Simulation summary

ordered Hf0.5Zr0.5O2(110) slab (I4_1/a), thickness t = 5.4 Å / vdW-DF-C09 / conduction band minimum below the vacuum level 2.42 eV
Ga2AlSbAs2 (P3m1), (11-20) surface, 8.3 Å film / PBE+D3 / theoretical minimum direct band gap 1.146 eV
cubic SrTiO3 (Pm-3m), V substituting for Ti, 25% V / PW91+U / total spin magnetic moment of the cell 1 μ_B / highest spin magnetic moment among all atomic sites 0.714 μ_B
TlGaSeTe (R3m) / rev-vdW-DF2 / volume per atom 30.6 Å3/atom
Ag2CuIn (P3m1) / GGA-PBEsol / minimum optical phonon frequency ω_min at the Γ point (imaginary modes negative) 54.80 cm⁻¹
ordered In0.25Ga0.75Se (Cm) / optB88-vdW (remark: doubtful: it includes the strain energy of another functional's geometry) / ΔHf -0.54 eV atom⁻¹
Ti2OS2(11-20) slab (P-6m2), thickness t = 5.0 Å / GGA-PBEsol / D(E) averaged from about 0.2 eV below to about 0.2 eV above EF 0.378 states/eV per atom
TiSn2S6 (C2/m), nanosheet, 1 ML / r²SCAN / ionization energy 6.74 eV
rutile GeO2 (P4_2/mnm), neutral Ge-site vacancy (VGe), biaxially strained by -0.5% in the (001) plane, cell of 24 atoms / GGA-PBEsol (remark: doubtful: the moment doesn't fit the electron count, so bands are partly filled on this k-mesh) / total spin magnetic moment of the cell 2.223 μ_B / highest spin magnetic moment among all atomic sites 0.309 μ_B
ScAl3N4 (P-43m) / GW (G0W0 from PBEsol) / theoretical band gap Eg 4.43 eV
Y3ScIn2N6 (Pmmm), neutral In-site vacancy (VIn), supercell size: 24 atoms / r²SCAN (remark: doubtful: the moment doesn't fit the electron count, so bands are partly filled on this k-mesh) / total spin magnetic moment of the cell 2.844 μ_B / highest spin magnetic moment among all atomic sites 0.479 μ_B
ScIn3Te4, (100) film, about 8 Å thick, with S for the outermost Te / GGA-PBE / conduction band minimum below the vacuum level 4.71 eV
CoRhAl4(11-20) slab (R-3m), thickness t = 6.1 Å / GGA-PBE / work function 4.35 eV
SnGe (F-43m), (110) surface, 10.8 Å film, hydrogen-capped / PBE+D3(BJ) / conduction band minimum below the vacuum level 3.89 eV
Pd2Au(001) slab (Cmcm), thickness t = 9.9 Å / WC / D(E) averaged from about 0.2 eV below to about 0.2 eV above EF 1.244 states/eV per atom
GeCr2SiTe6 (R3), sheet, 1 layer / rVV10 / highest spin magnetic moment among all atomic sites 2.990 μ_B
Mn2CoNiAl2Si2 (P-4m2) / r²SCAN / D(E) averaged from about 0.4 eV below to about 0.4 eV above EF 0.303 states/eV per atom
In5GaSe6 (Cm) / PBE+D3(BJ) / hole effective mass mh* harmonically averaged over directions 0.121 m0
GdPt3(111) slab (Pm-3m), thickness t = 11.8 Å / r²SCAN / surface energy per unit area 1.64 J/m^2
marcasite-type RuTe2 (Pnnm), (100) surface, 13.4 Å film / rev-vdW-DF2 / work function 4.02 eV
AgAu3Cd4Sb4 (P-43m) / PET-OMAD-S (machine-learned potential) (remark: doubtful: the cell and its end members may not have kept one structure) / mixing enthalpy with respect to F-43m AuCdSb and F-43m AgCdSb 2.783 meV per atom
GaAlP2 (Pmc21), (010) surface, 13.3 Å film / GGA-PBEsol / ionization energy 5.44 eV
Pt2S2SeTe (P3m1), P substituting for Se, 1 in 4 / rev-vdW-DF2 / ΔE_sub 0.16 eV
NbWSe4 (Pmma) / PBE+D3(BJ) / D(E) averaged from about 0.4 eV below to about 0.4 eV above EF 0.462 states/eV per atom
CoNiGeSi3 (R3m), (11-20) surface, 3.8 Å film / GGA-PBEsol / surface energy per unit area 1.54 J/m^2
RuCoSi2 (P2_1) / MACE-MPA-0 (machine-learned potential) / G_VRH 119.6 GPa / Young's modulus (Voigt–Reuss–Hill average) 303.2 GPa
Sb2SeSTe (P2/m) / PBE+D3(BJ) / average interlayer distance d 9.491 Å
TiTaCN (R3m), B dopant on a C site (BC), sublattice concentration 1/7 / r2SCAN+SOC / D(E) averaged from about 0.4 eV below to about 0.4 eV above EF 0.313 states/eV per atom
maslovite (PtBiTe), (001) slab, thickness t = 13.5 Å / GGA-PBE / D(E) averaged from about 0.2 eV below to about 0.2 eV above EF 0.407 states/eV per atom
Cd7S5Se2 (R3m), neutral Se-on-S antisite (site 1 of 5), 42-atom cell, from the pure elements / GGA-PBE / energy of formation 0.04 eV
InGaNAs, (11-20) slab, thickness t ≈ 7 Å (ordered-cell indices) / HSEsol / theoretical minimum direct band gap 0.589 eV
ordered Mg2Sn0.5Ge0.5O2Se2 (Cm) / SevenNet-l3i5 (machine-learned potential) / volume per atom 21.7 Å3/atom